Calculated properties

Crystal	Symmetry	System	Theory	Result
tetragonal V5Si2As	I4/mcm	-	r2SCAN	smallest silicon–silicon separation d_min 2.33 Å; V–Si nearest-neighbor distance 2.41 Å; V–As nearest-neighbor distance 2.56 Å
rhombohedral GaPdMg6Ba2	R-3m	-	r2SCAN	orbital-resolved DOS at EF for Ba 5d (eV⁻¹ per Ba atom) 0.90; orbital-resolved DOS at EF for Pd 4d (eV⁻¹ per Pd atom) 0.11; orbital-resolved DOS at EF for Ga 4s (eV⁻¹ per Ga atom) 0.029; orbital-resolved DOS at EF for Ga 4p (eV⁻¹ per Ga atom) 0.36
Cs3Rb2TlBr6	C2/m	-	r2SCAN+rVV10	E_hull 33 meV/atom; E_coh per atom 3.09 eV per atom; theoretical density 4.07 g/cm^3; formation energy E_f calculated with spin–orbit coupling (SOC) -1.801 eV per atom
orthorhombic Sn2AlV12Sb	Pmmm	119Sn Mössbauer spectrum	r2SCAN	chemical isomer shift of tin relative to SnO2 or CaSnO3 1.44 mm/s; quadrupolar splitting for Sn -0.05 mm/s; zz component of the Sn electric-field-gradient tensor in its principal axis system 0.55 ×10²¹ V/m²; η of the EFG at Sn 0.32
Fe4Ir15Pd	P4/mmm	-	r2SCAN	net magnetization 0.00 μB per atom
orthorhombic Ba2GeSi	Amm2	-	r2SCAN	unscreened Drude plasma energy 1.69 eV; minimum unscreened plasma energy over polarizations 0.98 eV; energy of the lowest-lying plasmon 10.40 eV; fraction of incident sunlight absorbed by an opaque specimen 60 %; visible light transmission (VLT) through a 10 nm film 35 %; hyperbolic bandwidth 0.00 eV
tetragonal BiAcLaN	P4/nmm	-	r2SCAN+rVV10	lanthanum 5d occupation number per atom 1.5; DOS-weighted average of E − E_VBM over occupied La 5d states -2.40 eV; lanthanum 4f occupation number per atom 0.2; DOS-weighted average of E − E_VBM over occupied La 4f states -1.82 eV; actinium 6d occupation number per atom 1.8; DOS-weighted average of E − E_VBM over occupied Ac 6d states -2.25 eV
cubic In12MgLa4	Im-3m	-	r2SCAN	elastic stiffness constant C11 79.6 GPa; elastic stiffness constant C12 42.1 GPa; elastic stiffness constant C44 27.8 GPa
HgInSeCl	P3m1	-	r2SCAN+rVV10	energy separation between the two highest valence bands 1.91 eV
orthorhombic AlCu2Ba2	Immm	-	r2SCAN	unscreened Drude plasma energy 3.33 eV; minimum unscreened plasma energy over polarizations 2.53 eV; energy of the lowest-lying plasmon 8.78 eV; −Re(ε)/Im(ε) at a wavelength of 633 nm 0.33; fraction of incident sunlight absorbed by an opaque specimen 43 %; visible light transmission (VLT) through a 10 nm film 36 %
YBiCr2O6	R3	-	r2SCAN+U	average electron effective mass 0.61 m₀
Ti2RhAuAl2	P-6m2	-	r2SCAN	incompressibility 150 GPa